DFT results

AcH2 [Fm-3m]
functional: r2SCAN
R at λ = 450 nm: 41 %
R at λ = 550 nm: 46 %
R at λ = 633 nm: 25 %
R at λ = 650 nm: 22 %